single indium adatom at an A-type step, with its square microfacet, on Au(111); transition-state theory on RPBE with r²SCAN+rVV10's prefactor (remark: the same calculation in r2SCAN+rVV10 missed its lab check on barriers; only a scale, as the barrier is under 3 kT); rate per path of hopping on the terrace (25 °C) 1.7e+11 s⁻¹; rate per path of hopping on the terrace (100 °C) 2.4e+11 s⁻¹; rate per path of hopping on the terrace (250 °C) 3.6e+11 s⁻¹; rate per path of hopping on the terrace (400 °C) 4.5e+11 s⁻¹
substrate-free single-layer h-BN, one impact of a neutral 5 eV Cl atom, normal incidence, on a line 0.71 Å from B and 0.73 Å from N, both at the top, slab at 0 K, depth measured down from the highest host atom, negative above it; r²SCAN molecular dynamics (remark: one trajectory, not a mean); kinetic energy of the projectile (at 165.9 fs) 0.21 eV